Computed values

KNaSnF6 (P312) (on the lattice of KNaTiF6) was studied in DFT-PBEsol, where its static relative permittivity equals 4.8.